| crystal | space group | system | expt. | method | remark | result |
|---|---|---|---|---|---|---|
| Cs2PbSnCl6 | P4/mmm | - | - | PBE | - | electron effective mass 0.25 mₑ |
| WSSe | - | ultrathin sheet, biaxial strain ε$_{∥}$ = +1.6% | - | r2SCAN | doubtful | conduction band minimum below the vacuum level 4.5 eV |
| copper(I) bromide-IV | - | - | CuBr (F-43m): band gap 3.08 eV | PBE+D3(BJ) | - | theoretical band gap E$_{g}$ 0.9 eV |
| barium tantalum oxide BaTaO$_{3}$ | Pm$\bar{3}$m | biaxially strained by +1.5% in the (111) plane | - | PET-OMAD-S (machine-learned potential) | - | strain-induced change in total energy 5.581 meV per atom; mean in-plane normal stress in the tension-positive convention 4.353 GPa |
| Sn$_{4}$SiC$_{3}$ | P3m1 | - | - | rev-vdW-DF2 | - | density 6.207 g/cm3; mean nearest-neighbour (NN) spacing 2.199 angstrom; a 3.530 angstrom; c-axis length 13.36 angstrom; mean Sn-site bond distance (CN = 3) 2.382 angstrom |
| ordered Hf$_{0.25}$Ti$_{0.75}$Si | Pm | biaxially strained by -0.5% in the (001) plane | - | PET-OMat-S (machine-learned potential) | - | cell volume per atom 15 Å³/atom |
| Co3NiSi4 | R3 | at 8 GPa | - | GFN1-xTB (tight binding) | - | cell volume per atom 11 Å³/atom |
| NbTi3O8 | C2/m | -2% biaxial strain in the (001) plane | - | PBEsol | - | cell volume per atom 11 Å³/atom |